Computed values

hexagonal AcRbS2 [P63/mmc, #194] by optB86b-vdW -> volume per atom 32.3 Å3/atom